crystal; system; functional; remark; result
amorphous Ga-Zn oxide (Ga:Zn = 5:1); "O atom (bonded to 3 Ga; 2.61 Å from the defect) at an O vacancy with two H 2.7 and 4.2 Å away (charge +2; as one H on metal and a hydroxyl; the missing O was bonded to 3 Ga; the metals nearest to the vacant site are Ga at 2.0 Å, Ga at 2.1 Å, Ga at 2.4 Å, Ga at 2.8 Å and Ga at 3.4 Å)"; r²SCAN; "such values missed their lab check; a learned potential made the glass"; "nuclear quadrupole coupling constant C_Q of ¹⁷O 4.62 MHz; η_Q 0.58"
amorphous InZnO_x (In/Zn = 1/1); "O atom (bonded to 2 In and 2 Zn; 2.64 Å from the defect) at an O vacancy (charge +2; the missing O was bonded to 1 In and 3 Zn; nearest metals In at 1.9 Å, Zn at 2.2 Å, Zn at 2.6 Å, Zn at 3.0 Å and Zn at 3.3 Å)"; LAK on r2SCAN geometries; "such values missed their lab check; a learned potential made the glass; includes a lasting rearrangement of the glass; the sign means little, as η is near 1"; nuclear quadrupole coupling constant C_Q of ¹⁷O -1.88 MHz
amorphous In-Ga-Zn oxide (In:Ga:Zn = 2:1:3); "O atom (bonded to 2 In and 1 Ga; 2.85 Å from the defect) at interstitial H (charge -1; as a hydroxyl; nearest metals Zn at 2.4 Å, Zn at 2.5 Å, Ga at 2.5 Å, In at 2.8 Å and Ga at 3.0 Å)"; HSE06 on r2SCAN geometries; "such values missed their lab check; a learned potential made the glass; metals trap two of the electrons, and in HSE06 such forms are almost never as stable as charge +1; includes a lasting rearrangement of the glass"; nuclear quadrupole coupling constant C_Q of ¹⁷O 6.24 MHz
amorphous InZnO_x (In/Zn = 2/1); O atom (bonded to 1 In and 3 Zn at 1.89 to 2.14 Å), defect-free, quenched sample 6; HSE06 on r2SCAN geometries; "such values missed their lab check; a learned potential made the glass"; nuclear quadrupole coupling constant C_Q of ¹⁷O 2.15 MHz